Au₂TlBi₂(201̄) surface in C2/m
functional: r²SCAN+rVV10
WF: 4.05 eV

CeCo₂Si₂(105) surface in I4/mmm
functional: r²SCAN
WF: 3.57 eV

Hf₄TaRu₅(105) surface in P4/mmm
functional: r²SCAN
WF: 4.47 eV

SrAg₂Sn₂(101) surface in I4/mmm
functional: r²SCAN
WF: 3.28 eV

Ca₃Cu₄Sn₄(011) surface in Immm
functional: r²SCAN
WF: 3.80 eV

HgBiSb(112̄0) surface in P3m1
functional: r²SCAN
WF: 4.13 eV

PtBiSb in P213, (201) surface
functional: GGA-PBEsol
WF: 4.42 eV

SrGaSn(101̄4) surface in P6₃/mmc
functional: r²SCAN+rVV10
WF: 3.75 eV

Pd₄Ge(010) surface in P1̄
functional: r²SCAN
WF: 4.91 eV

Sm₃Pd₂Ge₃(010) surface in Cmcm
functional: r²SCAN
WF: 3.29 eV

alpha-Ta(111) surface
functional: r²SCAN
WF: 3.89 eV
observed: work function = 4 eV (single crystal, (111) face, linear temperature fit extrapolated to 0 K, thermionic emission)

ordered NiGe₀.₇₅Si₀.₂₅(016) surface in P2₁/m, no spin
functional: r²SCAN
WF: 4.58 eV

Sr3Rh2Sb2 in Pbcm, (100) surface
functional: r²SCAN+rVV10
WF: 2.76 eV

Cu2AuAsTe4 in I-42m, (102) surface
functional: r²SCAN+rVV10
WF: 5.06 eV

Zr₄AlC₃(101̄0) surface in P6₃/mmc
functional: r²SCAN
WF: 3.33 eV

Mg4Ag5Cd in P4/mmm, (105) surface
functional: r²SCAN
WF: 4.15 eV

GdSi₂(112) surface in I4₁/amd
functional: r²SCAN
WF: 4.02 eV

Zr₆FeAl₂(101̄0) surface in P6̄2m, no spin
functional: GGA-PBEsol
WF: 3.97 eV

ScNi₅(112̄0) surface in P6/mmm
functional: r²SCAN
WF: 4.37 eV

Ti₃CP(130) surface in Cmcm
functional: r²SCAN
WF: 4.01 eV

Ta4Nb2W3 in I4/mmm, (110) surface
functional: r²SCAN
WF: 4.77 eV

Hf2Ni2Pd in P4/mbm, (110) surface, no spin
functional: r²SCAN
WF: 3.98 eV

ThFe₂SiC(112) surface in Cmcm, no spin
functional: GGA-PBEsol
WF: 3.77 eV

Ni₂Si(013) surface in Pnma, no spin
functional: r²SCAN
WF: 5.10 eV
observed: Ni2Si (Pnma): work function = 4.79 eV (polycrystal)